- PtCo3Si4 (R3): AM05 DOS near E$_{F}$ (about ±0.2 eV) 0.441 states/eV per atom
- CuCoTi$_{2}$ (#123): DFT-PBE DOS near E$_{F}$ (about ±0.2 eV) 1.222 states/eV per atom, avg. Fermi velocity v$_{F}$ 2.427 10⁵ m/s, DOS spin polarization near E$_{F}$ 2.33 %
- ZrW$_{2}$S$_{6}$ (#156), -1.5% biaxial strain in the (0001) plane, other dimensions held: GFN1-xTB (tight binding) DOS near E$_{F}$ (about ±0.2 eV) 0.138 states/eV per atom, elastic strain energy 5.759 meV atom⁻¹, avg. in-plane stress (+ = tension) -3.500 GPa
- HgAc$_{4}$CuGe$_{2}$ (#166): DFT-PBEsol DOS near E$_{F}$ (about ±0.2 eV) 0.903 states/eV per atom